Within LDA, hafnium zirconium vanadium telluride (HfZrVTe6) (space group R3, #146) (remark: doubtful: it includes the strain energy of another functional's geometry) is found to have a formation energy of -0.63 eV per atom.
Within LAK, C6CrMo2NbW2 (space group Cm, #8) is found to have a density of states within about 0.4 eV of the Fermi level of 0.326 states/eV per atom.
Hf3Fe4Sn intermetallic (space group R-3m, #166) was studied in r²SCAN, where its theoretical smallest direct gap equals 0.560 eV.
Within mBJ, GeHfN2O (space group Cc, #9) (-1.5% isotropic strain within the (001) plane) (remark: doubtful) is found to have a mean electron effective mass of 1.98 electron masses.
Within LDA, CsLiZnTe2 (space group I-4m2) is found to have a mean electron effective mass of 0.17 electron masses.
Al4N2AsSb (space group Pmm2) (-1% biaxial strain in the (100) plane) was studied in r2SCAN-L, where its theoretical band gap equals 0.00 eV.
Within PBEsol, Co5In2Ni (space group R3m) (+2% biaxial strain in the (10-10) plane) is found to have a strain normal to the (10-10) plane of -2.244 %.
Ge2Nb2Si4W (space group C2/m, #12) (+3% [001] uniaxial strain) was studied in LAK, where its density of states within about 0.2 eV of the Fermi level equals 0.256 states/eV per atom.
Within LDA, CoCu4S7Si2 (space group C2, #5) (remark: not the ground state) is found to have a largest spin moment on one atom of 1.998 μB.
C2Hf3S2Ti (space group P-3m1, #164) (P-3m1 ordering, 5% unlike pairs) was studied in PET-MAD-S 1.6 (machine-learned potential), where its formation energy equals -1.50 eV per atom.
thulium silver selenide (TmAgSe2) (space group P-421m, #113) was studied in PBEsol, where its density of states within about 0.2 eV of the Fermi level equals 2.036 states/eV per atom, its spin polarisation near the Fermi level equals -78.57 % and its largest spin moment on one atom equals 1.531 μB.
Within PET-OMAD-S (machine-learned potential), BLiN2Zn (space group I-4m2, #119) is found to have a lowest optical phonon at the zone centre (negative if imaginary) of 196.5 cm⁻¹.
Co2Ag3Ni3 intermetallic (space group Amm2, #38) was studied in HSE06 (remark: doubtful: it includes the strain energy of another functional's geometry), where its formation energy equals 0.13 eV per atom.
lanthanum gold nitride (La3AuN3) (space group P4/mmm, #123) (+1.5% [100] uniaxial strain) was studied in PBEsol, where its volume equals 18.0 Å³ per atom.
Within PBEsol+SOC, manganese oxide (MnO) (space group Cm, #8) is found to have a largest spin moment on one atom of 4.137 μB and a largest orbital moment on one atom, in size of 0.001 μB. In the lab, MnO (Fm-3m) shows an ordered moment of 5 μB (for Mn, neutron diffraction).
Within r²SCAN, Ba4Mg3Zn intermetallic (space group P4/mmm, #123) (+2.4% isotropic strain within the (001) plane) is found to have a strain normal to the (001) plane of -2.754 %.